DFT results

bare amorphous Al2O3, surface Al atom (bonded to 4 O; 1.8 Å below the surface's top heavy atom; one of 9 alike) / PBEsol ΔSCF on r2SCAN+rVV10 geometries (remark: one small patch, and a learned potential made the glass; its calibration, in a metal, may not carry over) / Al 2p3/2 core ionization energy (vacuum-level reference, calibrated using one measured peak) 79.87 eV
clean RuAl(110), surface Al atom (bonded to 6 Ru and 3 Al, and to O of the adsorbate; 0.1 Å above the adsorbate-free surface's top heavy atom) beside intact adsorbed HCHO, areal coverage of 1.00 per square nanometer / PBEsol ΔSCF on r2SCAN+rVV10 geometries (remark: its lab check passed, but had no case like this; its calibration, in a metal, may not carry over) / binding energy Eb of the aluminum 2p3/2 level with respect to the Fermi energy after calibration to one experimental line 72.29 eV
amorphous SiO2 with a surface OH density of 4.1 nm⁻², Al atom (in AlCl2; bonded to 2 Cl, and to 2 O of the surface) of the adsorbed product of the step O-H* + AlCl3 → O-AlCl2* + HCl, areal coverage of 0.69 per square nanometer / r2SCAN ΔSCF on r2SCAN+rVV10 geometries (remark: its lab check passed, but had no case like this; one small patch, and a learned potential made the glass; the surface is metastable, as it has a lower form; its calibration, in a metal, may not carry over; the product may have lower forms) / EB(Al 2p3/2) (adsorbate-free surface E_vac = 0, calibrated to one experimental line) 80.83 eV
bare NiAl(110), Al atom (bonded to 2 C and Cl, and to Ni of the surface) of intact adsorbed AlMe2Cl, coverage 1.08 per nm² / PBEsol ΔSCF on r2SCAN+rVV10 geometries (remark: its lab check passed, but had no case like this; its calibration, in a metal, may not carry over) / binding energy Eb of the aluminum 2p3/2 level with respect to the Fermi energy after calibration to one experimental line 72.49 eV